We ran AM05 on the Va_Ir^0 defect (site 2 of 2) in Ti2Ir2CoCuAl2 (space group No. 115) (32-atom cell, from the pure elements) (remark: doubtful: it includes the strain energy of another functional's geometry) and found that its E_f is 2.86 eV. When YAgSSe(001) (space group No. 4) (13.0 Å film) is calculated with PBEsol, the E_vac − E_VBM is 6.04 eV. When the (311) surface of L12 CrPt3 (space group Pm-3m) (5.8 Å film) is calculated with HSE06, the density of states within about 0.2 eV of the Fermi energy is 0.456 states/eV per atom and the spin polarization near the Fermi level is 19.92 %. We ran PBEsol on Al6P2As3Sb (space group Pmm2) (remark: doubtful) and found that its conduction-band effective mass is 0.31 m₀. We ran r2SCAN+SOC on V2Ir3Al(110) (space group No. 123) (5.9 Å film) and found that its specific surface energy is 2.89 J/m2. When Rb2CaH4 (space group No. 139) is calculated with r2SCAN, the conduction-band effective mass is 0.78 m₀. When the Va_Cu^0 defect (next to 8 Al and 2 Ir) in RuIrCu2Al8 (space group No. 89) (48-atom cell, from the pure elements) is calculated with HSE06 (remark: doubtful: it includes the strain energy of another functional's geometry), the E_f is 1.04 eV. When TaV2Mn3 (space group No. 123) is calculated with MACE-MPA-0 (machine-learned potential), the ΔHf is -0.27 eV atom⁻¹. We ran PBEsol on the Sb_Te defect (next to 3 Na, 1 Sr and 2 Th) in Na2SrThTe4 (space group No. 10) (1 in 16) and found that its calculated maximum gap around the Fermi energy is 0.945 eV and its calculated electronic gap between occupied and empty levels is 0.087 eV. We ran r2SCAN on TiAuGa2 (space group No. 123) and found that its calculated energy band gap is 0.00 eV. We ran r2SCAN on TiW8 (space group No. 139) and found that its calculated energy band gap is 0.00 eV. We ran PBEsol on Ta6NbCo6 (space group No. 166) and found that its B0 is 247 GPa.